DFT results

Task: estimate the LAK result for interstitial O in a stack of monoclinic HfO2(010) between TiN(001) electrodes with 3.7 more O per nm² (6.7 Å from the electrode's outer plane at interface 1, in the monoclinic HfO2, 9.4×10¹³ per cm²) (remark: one site in one model; a lone defect's would differ; only one void was searched; not checked against measurements).
Answer: formation energy at the electrode's Fermi level (against O2 molecules) -1.00 eV